Simulation summary

r2SCAN+rVV10 predicts that the etch step (*Si)Si(OH)3 + H2O(g) + NH3(g) → *SiH + NH3(g) + Si(OH)4(g) (H2O breaking the last Si-Si back bond, with NH3 as the proton's relay; once the site has reacted with 2 H2O) on (111) surface of silicon with every outermost atom terminated by a single hydrogen atom (1.15 nm² cell) (remark: this method missed its lab check on barriers; a higher saddle may lie on the way; may include the relief of strain in an etched pit) has a reverse barrier from the adsorbed products of 1.77 eV.